* a-SiO₂ (4.1 OH/nm²), bis(2,4-dimethylpentadienyl)ruthenium adsorbed on a full inhibitor layer of bis(dimethylamino)dimethylsilane (bound by SiMe2(NMe2)2 + H* → SiC4H12N* + C2H7N; 2.1 per nm²), 1.45 nm² of surface per supercell: transition-state theory on optB88-vdW//r2SCAN+rVV10 (remark: not checked against measurements; one patch of a glass that a learned potential made; the slab has a lower form; with estimated vibrations) Arrhenius activation energy of molecular desorption (250 °C) 1.09 eV, log10 of the rate constant of molecular desorption in s⁻¹ (150 °C) 5.9, log10 of the rate constant of molecular desorption in s⁻¹ (250 °C) 8.5, log10 of the rate constant of molecular desorption in s⁻¹ (350 °C) 10.1